| formula | symmetry | functional | formation energy [eV/atom] | experimental value |
|---|---|---|---|---|
| beta-GaSe | P63/mmc | SevenNet-l3i5+D3(BJ) (machine-learned potential) | -0.56 | GaSe (phase not stated): formation enthalpy -38.5 kcal/mol (298 K) |